Simulation summary

Formula; Space group; Case; Theory; Remark; Result
hydroxylated wurtzite ZnO(0001), with 5.6 bridging OH per nm²; -; "Zn atom (in CH3Zn; bonded to C, and to 2 O of the surface) of the adsorbed product of the step O-H* + ZnMe2 → O-ZnMe* + CH4, coverage 0.92 per nm²"; r2SCAN ΔSCF on r2SCAN+rVV10 geometries; "its lab check passed, but had no case like this; the slab has an unscreened polarization field; the slab's own field lowers the top's lines by roughly 0.2 eV against the substrate's; its calibration, in a metal, may not carry over; the product may have lower forms"; core-level Zn 2p3/2 binding energy (from the vacuum level of the adsorbate-free surface, calibrated to one measured line) 1024.85 eV
indium gallium zinc oxide; P2/m, #10; point defect Rh_Ga, Ga and Zn ordered in rows, charge -1, spin 1/2, about Cs symmetry, nucleus: Ga with 5 O at 1.92 to 1.98 Å, 3.1 Å from the atom with the most spin; r2SCAN on HSE06 geometries; "the isotropic part lacks core polarization; in a test radical the isotropic part was over 25% off the all-electron value"; "isotropic ⁶⁹Ga hyperfine coupling a -14.7 MHz; axial ⁶⁹Ga hyperfine coupling b (A∥ = a + 2b) 0.47 MHz"